{"formula": "unmodified aluminum (111)", "case": "ordered monolayer of the sulfonic acid C6H6O3S (R-SO3H → RSO3* + ½ H2, R = phenyl), surface density 4.15 molecules per nm², 2 in each cell", "xc": "rev-vdW-DF2", "mean number of bonds to the surface [per molecule]": 2, "mean bond length from the molecule's O to the surface's Al [Å]": 1.97}
{"formula": "bare MgO(100)", "case": "ordered monolayer of the amine C6H7N (R-NH2 → RNH2*, R = phenyl), 3.79 molecules per nm², 2 per cell", "xc": "rev-vdW-DF2", "mean number of bonds to the surface [per molecule]": 1, "mean bond length from the molecule's N to the surface's Mg [Å]": 2.36}
{"formula": "unmodified tantalum (110)", "case": "ordered monolayer of the phosphonic acid C7H9O3P (R-PO(OH)2 → RPO3H* + ½ H2, R = benzyl), surface density 5.21 molecules per nm², 2 in each cell", "xc": "rev-vdW-DF2", "mean number of bonds to the surface [per molecule]": 3, "mean bond length from the molecule's O to the surface's Ta [Å]": 2.27}